Calculated properties

compound	symmetry	case	theory	remark	⁹¹Zr nuclear quadrupole coupling constant (NQCC) [MHz]
monoclinic ZrO2	P21/c	Ir replacing Zr, charge -2, spin 1/2, about C1 symmetry, nucleus: Zr with 7 O at 2.06 to 2.29 Å and 1 Ir at 2.83 Å, 2.83 Å from the atom with the most spin	PBEsol on HSE06 geometries	not checked against measurements; this charge is never the stable one	-19.3